Formula	Case	Method	Remark	Result
wurtzite GaN	Mn_Ga–V_Ga complex, charge 0, spin 5/2, about Cs symmetry, nucleus: Ga with 4 N at 1.93 to 1.95 Å, 3.16 Å from the atom with the most spin, mean of 2 alike	HSE06	may be spin-contaminated	⁶⁹Ga quadrupolar coupling constant C_Q 14.8 MHz; asymmetry parameter of the electric-field-gradient (EFG) tensor 0.29; ∫(ρ↑ − ρ↓) dV over the atom's Voronoi cell 0.013 electrons; PAW-sphere s spin population of the atom 0.008 electrons; p-orbital spin population in the atom's PAW sphere 0.013 electrons; d-projected spin magnetization within the atom's PAW sphere -0.003 electrons
monoclinic Ga₂O₃	Ca_Ga–Liᵢ complex, charge +1, spin 1/2, on the Ga site with 6 O at a mean 2.00 Å, about C1 symmetry, nucleus: Ga with 6 O at 1.94 to 2.07 Å, 4.39 Å from the atom with the most spin	HSE06	-	⁶⁹Ga quadrupolar coupling constant C_Q 11.2 MHz; asymmetry parameter of the electric-field-gradient (EFG) tensor 0.25; ∫(ρ↑ − ρ↓) dV over the atom's Voronoi cell 0.000 electrons; d-projected spin magnetization within the atom's PAW sphere 0.001 electrons